First-principles data

| Compound | Space group | Functional | Result |
|---|---|---|---|
| tetragonal Al4CuPt | P4/mmm | PBEsol | ω_log 19.9 meV; electron–phonon coupling constant times mean square phonon energy 238 meV² |
| rhombohedral Ag2SrRaRb4 | R3m | PBEsol | ω_log 5.0 meV; electron–phonon coupling constant times mean square phonon energy 7 meV² |
| ZrMo3Tc4 | Im-3m | PBEsol | ω_log 18.0 meV; intrinsic London penetration depth 40 nm; ξ_0 (clean limit) 36 nm; superconducting gap anisotropy on the Fermi surface 47 %; electron–phonon coupling constant times mean square phonon energy 341 meV² |
| NaSn2Bi2 | R-3m | PBEsol | ω_log 4.2 meV; intrinsic London penetration depth 72 nm; ξ_0 (clean limit) 194 nm; superconducting gap anisotropy on the Fermi surface 32 %; electron–phonon coupling constant times mean square phonon energy 50 meV² |
| fluorite-type ScH2 | - | PBEsol | ω_log 42.5 meV; electron–phonon coupling constant times mean square phonon energy 1391 meV² |
| trigonal TiSc2N3 | P-3m1 | PBEsol | ω_log 42.2 meV; intrinsic London penetration depth 51 nm; ξ_0 (clean limit) 3608 nm; electron–phonon coupling constant times mean square phonon energy 814 meV² |
| hexagonal RuB | P-6m2 | PBEsol | ω_log 34.6 meV; electron–phonon coupling constant times mean square phonon energy 410 meV² |
| Na2AuPb | F-43m | PBEsol | ω_log 6.0 meV; intrinsic London penetration depth 49 nm; ξ_0 (clean limit) 2202 nm; electron–phonon coupling constant times mean square phonon energy 30 meV² |